First-principles data

1. gaseous AlCl2(iPr-amd), name: dichloro(N,N'-diisopropylacetamidinato)aluminium: ωB97X-D3(BJ) Al Hirshfeld charge 0.44 e, Hirshfeld charge per Cl atom -0.25 e, Hirshfeld charge on the iPr-amd (N,N'-diisopropylacetamidinato) ligand 0.07 e